DFT results

With HSE06@PBE, we obtain for the (11-20) surface of MgCd2ZnS4 in P3m1 (4.0 Å film) an electron affinity of 3.25 eV. With hybrid DFT (HSE06), we obtain for HfO₈TiZr₂ in P1̄ (remark: doubtful: it includes the strain energy of another functional's geometry) an energy of mixing from HfZrO4 and TiZrO4 in the P21/c structure of 8.351 meV/atom. With DFT-PBE, we obtain for the CGe₂Sn₂ (010) surface in Cm (7.9 Å thick film) an electron affinity of 4.17 eV. Calculations on a neutral Se vacancy in Li₂Rb₂SSe in P2₁/m (24-atom cell, chemical potentials of the pure elements) with PBE+D3 (remark: doubtful: it includes the strain energy of another functional's geometry) yield a defect formation energy of 4.76 eV. With DFT-PBE, we obtain for the GeMoSi (100) surface in I4mm (4.9 Å thick film) a work function of 4.75 eV. Calculations on beta-quartz silica with DFT-PBEsol (remark: doubtful: it includes the strain energy of another functional's geometry) yield an energy of formation of -2.76 eV/atom. As measured, SiO2 (alpha, P3121) has a formation enthalpy of -910.94 kJ/mol (298 K). With DFT (LDA), we obtain for a (110) slab of nickel hydride (NiH) in Fm3̄m (3.9 Å thick film) a density of states within about 0.2 eV of the Fermi level of 1.006 states/eV per atom. With MACE-MPA-0 (machine-learned potential), we obtain for CdSSe₂Zn₂ in Cm an energy of formation of -0.70 eV/atom.